At the PBE level, LiAuS2 in C2/c shows a mean electron effective mass of 0.55 m_e.
At the PBEsol level, corundum-type In2O3 in R-3c shows a mean electron effective mass of 0.16 m_e. When In2O3 (cubic, Ia-3) is measured, the electron mass is 0.3 m_e.
According to PBEsol, MgTe in P63mc has a mean electron effective mass of 0.17 m_e.
At the GFN1-xTB (tight binding) level, ordered MoS1.75Se0.25 in P3m1 (ε_biax = -1.5% in the (0001) plane, all other strains zero) (remark: doubtful: it relaxed to a cell whose proportions differ from the given one's by over 8%) shows a mean electron effective mass of 0.85 m_e.
According to PBE, an ultrathin sheet of HfSSe (εxx = +3.2%, other strain components zero, x ∥ shortest lattice vector) (remark: doubtful) has a mean electron effective mass of 0.38 m_e.
At the PBE level, an ultrathin sheet of BiSBr shows a mean electron effective mass of 0.14 m_e.
At the r2SCAN level, tetragonal SrSnO3 in I4/mcm shows a mean electron effective mass of 0.29 m_e.
At the PBEsol level, glaserite-type K3NaSe2O8 (+3% axial strain along [1-100] at fixed cross-section) shows a mean electron effective mass of 0.55 m_e.
According to PBEsol, ordered SnS1.5Se0.5 in Imm2 (uniaxial strain ∥ [100]: +1.2%) has a mean electron effective mass of 0.37 m_e.
At the PBE level, ZrSn2HfO8 in I-4 shows a mean electron effective mass of 0.42 m_e.
At the r2SCAN+rVV10 level, ordered Sn0.125Ge0.875Se in Cm shows a mean electron effective mass of 0.24 m_e.
According to WC, Pb2ZrHfO6 in I4mm (on the lattice of Pb2ZrTiO6) has a mean electron effective mass of 0.30 m_e.